Calculated properties

Compound, Symmetry, Case, Theory, Remark, Result
GaN, -, "Clᵢ diffusion, path: the lowest for long-range travel within one plane, charge -1", DFT-PBEsol, a rival form or path lies close; not checked against measurements, "migration volume ΔVm = ∂Em/∂P 4.9 Å³; ∂Em/∂ε_biax in the (001) plane, tensile strain positive -155 meV/%; smallest signed change in migration barrier per unit tensile strain over all orientations, uniaxial stress along [100] -62 meV/%; maximum strain derivative of the migration barrier over orientations, uniaxial stress along [100] (tensile strain positive) -31 meV/%"
Si, -, "Bᵢ diffusion, path: the lowest for long-range travel, charge -1", DFT-HSE06, the same calculation in r2SCAN missed its lab check, "migration volume ΔVm = ∂Em/∂P 5.5 Å³; rate of change of the diffusion barrier with equibiaxial tensile strain in the (001) plane, lowest value over orientations -197 meV/%; strain derivative of the migration barrier for biaxial strain in the (001) plane (tensile positive), maximum over orientations 87 meV/%; smallest signed change in migration barrier per unit tensile strain over all orientations, uniaxial stress along [110] -100 meV/%; maximum strain derivative of the migration barrier over orientations, uniaxial stress along [110] (tensile strain positive) 66 meV/%"
m-HfO₂, -, "Cᵢ diffusion, path: the lowest for long-range travel within one plane, charge -2", DFT-HSE06, a rival form or path lies close; not checked against measurements, "migration volume ΔVm = ∂Em/∂P -0.1 Å³; ∂Em/∂ε_biax in the (001) plane, tensile strain positive 131 meV/%; change in migration barrier per unit tensile strain, uniaxial stress along [100] 57 meV/%"
monoclinic ordered Hf₀.₅Zr₀.₅O₂, No. 7, "Asᵢ diffusion, an ordered alloy, path: the lowest for long-range travel along one line, charge -1", DFT-PBEsol, a rival form or path lies close; not checked against measurements, "migration volume ΔVm = ∂Em/∂P -2.6 Å³; ∂Em/∂ε_biax in the (001) plane, tensile strain positive 75 meV/%; change in migration barrier per unit tensile strain, uniaxial stress along [100] -16 meV/%"
m-ZrO₂, -, "Znᵢ diffusion, path: the lowest for long-range travel within one plane, charge +2", DFT-PBEsol, a rival form or path lies close; not checked against measurements, "migration volume ΔVm = ∂Em/∂P 5.8 Å³; ∂Em/∂ε_biax in the (001) plane, tensile strain positive -123 meV/%; change in migration barrier per unit tensile strain, uniaxial stress along [100] 14 meV/%"
B31 NiSi, -, "diffusion of the Pd_Ni-Vac_Ni complex, path: the lowest for long-range travel", DFT-r2SCAN, a rival form or path lies close; not checked against measurements, "migration volume ΔVm = ∂Em/∂P 4.6 Å³; ∂Em/∂ε_biax in the (001) plane, tensile strain positive -24 meV/%; change in migration barrier per unit tensile strain, uniaxial stress along [100] 20 meV/%"
4H-SiC, -, "Asᵢ diffusion, path: the lowest for long-range travel within one plane, charge +1", DFT-HSE06, a change of spin could lower the barrier; a rival form or path lies close; not checked against measurements, migration volume ΔVm = ∂Em/∂P -6.1 Å³
θ-Al₂O₃, -, "diffusion of the F_O-Vac_O complex, path: the lowest for long-range travel along one line, charge +3", DFT-HSE06, the pair may not be bound; a rival form or path lies close; not checked against measurements, "migration volume ΔVm = ∂Em/∂P 1.6 Å³; ∂Em/∂ε_biax in the (001) plane, tensile strain positive -19 meV/%; change in migration barrier per unit tensile strain, uniaxial stress along [100] 107 meV/%"